With r²SCAN+rVV10, we obtain for the neodymium zinc iodide Nd₂Zn₂I (P6₃/mmc) a D_calc of 6.82 g/cc, an energy relative to the most stable decomposition products of 32 meV atom⁻¹ and a D(EF) of 0.61 per eV per atom.
Calculations on the Y-Pd compound Y₂Pd (Pnma) with r2SCAN meta-GGA yield a D_calc of 6.16 g/cc, an energy relative to the most stable decomposition products of 5 meV atom⁻¹, a cohesive energy of 4.74 eV atom⁻¹ and a D(EF) of 1.07 per eV per atom.
Measurements on FeSi2O5(OH) (ferripyrophyllite, C2/m) find a density of 2.99 g/cm³ (measured specific gravity). Calculations on ferripyrophyllite (FeSi₂O₅(OH)) (P1̄) with r²SCAN+U+rVV10 yield a D_calc of 3.13 g/cc and an energy relative to the most stable decomposition products of 24 meV atom⁻¹.
With r2SCAN meta-GGA, we obtain for the zinc scandium niobium oxide ZnSc₅Nb₆O₂₄ (P1̄) a D_calc of 4.87 g/cc, an energy relative to the most stable decomposition products of 38 meV atom⁻¹ and a cohesive energy of 6.71 eV atom⁻¹.